[r2SCAN+rVV10] a free-standing (110) film of 8 cation layers cut from cubic (Fm-3m) HfO2, with 2 H2O taken up on each face per 36 Å² cell (remark: not checked against measurements): energy of the crystal that it was cut from relative to the bulk monoclinic (P21/c) phase = 203.1 meV per cation
[one-shot HSE06 on r2SCAN+rVV10 orbitals and geometries] freestanding Hf₀.₅Zr₀.₅O₂ membrane with (110) faces and 4 cation layers, derived from the tetragonal P42/nmc polymorph, indexed using lattice parameters 3.6, 3.6 and 5.2 Å, Hf planes alternating with Zr planes, 2 exchange(s) of type O → 2 F per 26 Å² on each of the two surfaces (remark: not checked against measurements): energy of the crystal that it was cut from relative to the bulk monoclinic (P21/c) phase = 125.9 meV per cation
[LDA on r2SCAN+rVV10 geometries] free-standing ZrO₂ slab (parent phase: polar orthorhombic Pca21, orientation: (011), cation layers: 8), P ∥ c, 1 NH₃(ads) per face, 38 Å² cell (remark: not checked against measurements): energy of the crystal that it was cut from relative to the bulk monoclinic (P21/c) phase = 40.1 meV per cation